DFT results

Pt3In2 (P63/mmc), Al substituting for In (site 1 of 3), 1 in 16 / r²SCAN / substitutional energy -0.78 eV
pyrite-type iridium oxide, nitrogen-for-oxygen substitution, substitution level 1/16 / GGA-PBEsol / substitutional energy 1.65 eV
Y$_{3}$GaO (Cmcm, orthorhombic), silicon-for-gallium substitution, substitution level 1/6 / r2SCAN-L (remark: doubtful: it includes the strain energy of another functional's geometry) / substitutional energy -0.17 eV
ζ′-Au$_{5}$Sn, molybdenum-for-tin substitution, substitution level 1/4 / PET-OMat-S (machine-learned potential) / substitutional energy 1.70 eV
zinc bromide (ZnBr$_{2}$) (I$\bar{4}$2d, tetragonal), mercury-for-zinc substitution, substitution level 1/10 / PBEsol+D3(BJ) (remark: doubtful: it includes the strain energy of another functional's geometry) / substitutional energy 1.00 eV
HfSnS$_{2}$Te$_{2}$ (P$\bar{3}$m1, trigonal), iodine-for-sulfur substitution, substitution level 1/8 / r2SCAN+D3(BJ) / substitutional energy 0.53 eV
ordered Sn$_{0.25}$Ge$_{0.25}$Si$_{0.5}$O$_{2}$ (P2/m, monoclinic), gallium-for-tin substitution, substitution level 1/4 / SevenNet-0 (machine-learned potential) / substitutional energy -0.11 eV
Sr$_{4}$SnO$_{6}$ (R$\bar{3}$c, rhombohedral), antimony-for-tin substitution, substitution level 1/4 / PET-OMat-S (machine-learned potential) / substitutional energy 0.61 eV